formula; system; method; remark; PL FWHM (0 K, hole capture, initial charge 0) [eV]
sphalerite-type cadmium telluride; ruthenium substitutional on cadmium, net spin 1 μB at charge +1 and 2 μB at charge 0, in a metastable form at charge 0; DFT-r2SCAN; such values missed their lab check; 0.09